Simulation summary

## gaseous CoCl2(thf), name: dichloro(tetrahydrofuran)cobalt
ωB97M-V//ωB97X-D3(BJ) results
Co 3d character of the orbital vacated on vertical ionization: 78 %
Cl 3p character of the orbital vacated on vertical ionization: 20 %
RMS radius of the orbital vacated by vertical ionization: 1.3 Å